Ti3SrBa2O9 in Pm was studied in DFT-PBE, where its calculated band gap equals 2.23 eV.
HgZnSeTe in P3m1 was studied in DFT-PBEsol (remark: without LO-TO splitting), where its highest-frequency Γ mode without LO–TO splitting equals 175 1/cm.
hexagonal ReB2 was studied in DFT (LDA), where its near-Fermi-level density of states (DOS, window half-width ≈ 0.2 eV) equals 0.213 states/eV per atom.
Within DFT-PBEsol, GaCr2AuO4 in C2/m (-2% biaxial strain in the (001) plane) (remark: not the ground state) is found to have a d_max from O to its first coordination shell of 2.080 Å and a relative change in the (001) interplanar spacing of 1.883 %.
Within DFT-PBEsol, NbTiGeSi3 in C2 (-0.5% uniaxial strain along [100]) is found to have a lattice parameter a of 4.800 Å, a cell length b of 8.337 Å, a lattice parameter c of 4.943 Å, a ρ of 5.710 g/cm^3, an average nearest-neighbor distance ⟨dNN⟩ of 2.555 Å and a smallest first-neighbour distance of silicon of 2.538 Å.
GaAlSb2 in P3m1 was studied in PBE+D3(BJ), where its softest optical mode frequency at q = 0 (negative if unstable) equals 40.48 1/cm.
ordered In0.5Ga0.5As in P3m1 was studied in DFT-PBEsol, where its E_form equals -0.22 eV atom⁻¹.
Within PET-OMat-S (machine-learned potential), Fe2In2CSe in P4mm (+1.6% biaxial strain in the (001) plane) is found to have an E(ε) − E(0) of 4.012 meV atom⁻¹ and a mean in-plane stress σ∥ (positive = tensile) of 1.934 GPa.